Calculated properties

an As vacancy near the interface of Al2O3 on In-terminated InAs(001), 2.0 Å into the InAs from interface 1, the upper cation-terminated (001) face of InAs against Al2O3, at a site bonded to 4 In | r2SCAN (remark: one site in one model; shallow levels aren't counted; a nearby site is lower; a lower state of another sort isn't counted; includes a wider rearrangement of the stack; the defect moves or rebonds away from this site) | equilibrium defect charge state across the full band gap of InAs 1 e
H_i near the HfO2/InAs(001) interface with In termination, 7.1 Å into the InAs from interface 2, the lower cation-terminated (001) face of InAs against HfO2, bonded to 1 As at charge +1, bonded to 1 In at charge -1 | HSE06 (remark: one site in one model; shallow levels aren't counted; its depth differs with its charge) | equilibrium defect charge state across the full band gap of InAs 1 e